First-principles data

A Ti$_\text{Mo}$ center in MoSi$_{2}$ (space group I4/mmm) was studied in optB86b-vdW on r2SCAN geometries (remark: not checked against measurements; may not be converged with the cell's size), where its solution energy (against bulk Ti and bulk Mo) equals 0.23 eV.
A P$_\text{O}$ center in α-OSn (Δμ$_{i}$ = 0 for all elements, relative to the elemental phases) was studied in HSE06 (remark: an unsure finite-size correction; not checked against measurements), where its formation energy with Fermi level in mid gap equals 4.53 eV, its most stable charge with Fermi level in mid gap equals -1 e and its formation energy with Fermi level at valence band top (charge -1) equals 4.70 eV.
the gas-phase dissociation Ca(allyl)⁺ → Ca⁺ + allyl was studied in ωB97M-V//ωB97X-D3(BJ) (remark: not checked against measurements), where its dissociation energy at 0 K equals 2.41 eV.
One NH3 molecule in low-density amorphous form of SiO$_{2}$ (at the bottleneck of one simulation cell, within a ring of 9 Si and 9 O, centered 2.26 Å from the nearest atom of the unperturbed glass, shortest contact H···O 2.16 Å) was studied in r2SCAN on r2SCAN+rVV10 geometries (remark: not checked against measurements; the glass is a bond-switching model; a lower path may be missing), where its barrier to permeation (highest point of the easiest path through the glass, relative to the free gas) equals 0.40 eV and its barrier to diffusion (highest point of the easiest path through the glass, relative to the lowest site) equals 0.95 eV.